Simulation summary

transition-state theory with Eckart tunneling on ωB97M-V//ωB97X-D3(BJ) gives the gas-phase protolysis MoO2Br2 + HI → MoO2BrI + HBr (remark: this method missed its lab check on rates) a log10 of the high-pressure-limit rate constant (cm³ molecule⁻¹ s⁻¹) at 100 °C of -22.6, a log10 of the high-pressure-limit rate constant (cm³ molecule⁻¹ s⁻¹) at 200 °C of -20.6, a log10 of the high-pressure-limit rate constant (cm³ molecule⁻¹ s⁻¹) at 300 °C of -19.3 and a log10 of the high-pressure-limit rate constant (cm³ molecule⁻¹ s⁻¹) at 400 °C of -18.4.
transition-state theory with Eckart tunneling on r2SCAN-D4//ωB97X-D3(BJ) gives the protolysis reaction Al(CH3)3(g) + CH3CH(CH3)OH(g) → Al(CH3CH(CH3)O)(CH3)2(g) + CH4(g) (remark: the same calculation in ωB97M-V missed its lab check on rates; overstated, as the saddle lies below the reactants) a log10 of the high-pressure-limit rate constant (cm³ molecule⁻¹ s⁻¹) at 100 °C of -10.0, a log10 of the high-pressure-limit rate constant (cm³ molecule⁻¹ s⁻¹) at 200 °C of -11.0, a log10 of the high-pressure-limit rate constant (cm³ molecule⁻¹ s⁻¹) at 300 °C of -11.6 and a log10 of the high-pressure-limit rate constant (cm³ molecule⁻¹ s⁻¹) at 400 °C of -12.1.